formula	case	functional	remark	result
hydroxylated α-Al2O3(0001), with 15.3 bridging OH per nm²	Pt atom (in a molecule with no bond to the surface; bonded to 8 C) of intact adsorbed Pt(MeCp)Me3, coverage 0.73 per nm²	r2SCAN ΔSCF on r2SCAN+rVV10 geometries	its lab check passed, but had no case like this; its calibration, in a metal, may not carry over; less sure for a transition metal in a compound	binding energy E<sub>b</sub> of the platinum 4f7/2 level with respect to the vacuum level of the surface without adsorbates (calibrated to one measured line) 78.27 eV
Pt(111)-(2×2) with 0.25 ML of O in fcc sites	surface Pt atom (bonded to 9 Pt, and to Ru of the adsorbate; 1.2 Å below the adsorbate-free surface's top heavy atom; one of 2 alike) beside the adsorbed product of the step RuCp2 → Ru(C5H5)* + C5H5*, θ = 0.94 nm⁻²	RPBE ΔSCF on r2SCAN+rVV10 geometries	its lab check passed, but had no case like this; the program warned about the relaxation's electronic state; the product may have lower forms	Pt 4f7/2 binding energy (referenced to the Fermi level, calibrated to one measured line) 70.90 eV; Pt 4f7/2 binding energy shift relative to the substrate peak -0.16 eV